DFT results

Task: estimate the ωB97M-V/SMD//B3LYP-D4 result for the aqueous cleavage of the Zr-O bond of Zr(OH)2F-OZr(OH)3 (a cluster model of ZrO2) by HF (3 further explicit waters, etchant at 1 mol/L, a path on which the metal first binds the new group) (remark: this method missed its lab check; the change with temperature is unreliable; another path, with a much lower barrier, may be taken instead; the metal has fewer neighbors than in many solids, so may react far more easily than its film; the metal may hold too few waters; ωB97M-V's barriers on metals are below measured ones; forms with a further bridge, which can be much lower, were left out).
Answer: activation free energy at 80 °C (largest rise from the reactants or any earlier minimum) 35.1 kJ mol⁻¹ and log10 of the pseudo-first-order Eyring rate constant per bond in s⁻¹ at 80 °C and 1 mol/L etchant 7.7

Task: estimate the r2SCAN-D4//ωB97X-D3(BJ) result for gaseous Se(SiH3) (name: (silyl)selenium) (remark: not checked against measurements).
Answer: ionisation energy (vertical) 9.26 eV, adiabatic ionisation potential (AIP) 9.12 eV, vertical electron affinity 2.46 eV, adiabatic electron affinity (EA_a) 2.65 eV and vertical detachment energy of the anion 2.79 eV

Task: estimate the scalar-relativistic r2SCAN result for a pair of neutral Mn and Sb atoms in vacuum (spin-polarized (unrestricted), lowest state found).
Answer: mean-square total spin ⟨S²⟩ at a distance of 0.3 Å 1.00, mean-square total spin ⟨S²⟩ at a distance of 0.35 Å 1.00, mean-square total spin ⟨S²⟩ at a distance of 0.4 Å 2.33, mean-square total spin ⟨S²⟩ at a distance of 0.45 Å 6.01, mean-square total spin ⟨S²⟩ at a distance of 0.5 Å 2.01 and mean-square total spin ⟨S²⟩ at a distance of 0.6 Å 2.01

Q: What does LC-ωPBE-D3(BJ)/SMD//B3LYP-D4 give for Si-Ge bond breaking by OH⁻(aq) in SiGe modeled as a SiF$_3$-GeH$_3$ cluster (3 additional explicit water molecules, 1 M etchant, associative mechanism) (remark: this method missed its lab check; ωB97M-V's barriers for Ge and SiGe are far above those from measured etch rates)?
A: The activation free energy at 25 °C (largest rise from the reactants or any earlier minimum) is 75.0 kJ mol⁻¹ and the log10 of the pseudo-first-order Eyring rate constant per bond in s⁻¹ at 25 °C and 1 mol/L etchant is -0.4.

Q: What does scalar-relativistic r2SCAN give for a pair of neutral Be and Ru atoms in vacuum (spin-polarized (unrestricted), lowest state found)?
A: The mean-square total spin ⟨S²⟩ at a distance of 0.4 Å is 0.00, the mean-square total spin ⟨S²⟩ at a distance of 0.45 Å is 0.00, the mean-square total spin ⟨S²⟩ at a distance of 0.5 Å is 0.00, the mean-square total spin ⟨S²⟩ at a distance of 0.6 Å is 0.00, the mean-square total spin ⟨S²⟩ at a distance of 0.7 Å is 0.00 and the mean-square total spin ⟨S²⟩ at a distance of 0.8 Å is 0.00.

Q: What does r2SCAN meta-GGA give for a Zn atom (bonded to 4 O; 3.15 Å from the defect) at interstitial H (charge +1; as a hydroxyl; nearest metals Ga at 2.3 Å, Zn at 2.6 Å, In at 2.6 Å, Zn at 3.1 Å and Zn at 3.4 Å) in amorphous InGaZnO4 of low density (5.24 g/cm³) (remark: not checked against measurements; a learned potential made the glass; without the cell's charged background, about 0.2 eV higher per unit of positive charge; with the core hole its sign may differ)?
A: The Zn 1s XPS binding energy shift (initial-state approximation) referenced to the mean of all Zn sites in the defect-free film is -0.14 eV and the initial-state Zn 1s core-level binding energy shift relative to the same atom in the defect-free structure is 0.12 eV.

Task: estimate the PBE0-D3(BJ) result for the gas-phase reaction BMe2(OAc) → BMe2 + OAc (remark: not checked against measurements).
Answer: bond-breaking enthalpy at 298 K 535.7 kJ mol⁻¹ and ΔS of reaction at T = 298 K and p = 1 bar 209 J/(mol K)

Task: estimate the rev-vdW-DF2 result for the band of the bend of H bonded to two Si (one mode per cell) at the reacting site after the step SiH2Cl* → SiH* + HCl(g) (at two bonded surface atoms (Ge-SiH2Cl and Ge-H)) on otherwise H-terminated Si(110) (1.3 nm² per periodic cell) (remark: not checked against measurements; the product may have lower forms).
Answer: per-cell infrared absorption intensity for light polarized normal to the surface 2.0 km/mol